Computed values

| Formula | Space group | Case | Theory | Remark | Result |
|---|---|---|---|---|---|
| Zr3Se2Te4 | No. 164 | - | LDA | - | E_f -1.04 eV/atom |
| C5BCl2MnO5 | No. 43 | pressurized to 2 GPa | optB88-vdW | doubtful | direction-averaged hole mass m_h (harmonic mean) 6.223 m_0 |
| PdAg3Co12 | No. 187 | - | LDA | - | calculated bandgap energy 0.00 eV |
| Pb2BaTe3 | No. 164 | +0.5% biaxial strain parallel to (0001) | evGW0@PBEsol | - | calculated smallest valence-to-conduction band gap at the same k-point 1.741 eV; median optical transition energy 3.357 eV |
| SnIrCoMg | No. 216 | - | M06-SX | - | D(E) averaged from about 0.2 eV below to about 0.2 eV above E_F 0.311 states/eV per atom; spin polarisation of the electronic states near the Fermi level 3.67 %; maximum site-projected spin moment 1.805 μ_B |
| MgZn2O3 | P-3m1 | - | PBEsol | - | average volume per atom 9.6 Å³ per atom |
| LiLuRhSb | F-43m | on the lattice of LiScRhSb | r2SCAN | - | direction-averaged hole mass m_h (harmonic mean) 0.262 m_0; shear modulus (VRH average) 70.14 GPa; Young's modulus E in the Hill approximation 180.8 GPa; C11 204.8 GPa; C12 111.4 GPa |
| Al2SSe2 | No. 9 | uniaxial strain ∥ [001]: +1%, transverse dimensions constant | HSE06 | - | mean nearest-neighbour distance 2.281 Å; min. Al–1NN distance 2.182 Å; distance from aluminum to the furthest atom in its first coordination sphere 2.444 Å |
| GaYGe | No. 194 | - | r2SCAN+SOC | - | average volume per atom 20.5 Å³ per atom |
| Ga2CaGeO6 | No. 148 | - | MN12-SX | - | calculated bandgap energy 5.26 eV |
| SnFe | No. 12 | spin-restricted | PBEsol | - | unit-cell edge length a 12.42 Å; cell length b 4.091 Å; c-axis length 5.157 Å; volumetric mass density 9.096 g/cc; mean nearest-neighbour distance 2.535 Å |
| AlZrHf | No. 194 | - | r2SCAN | - | average volume per atom 20.1 Å³ per atom |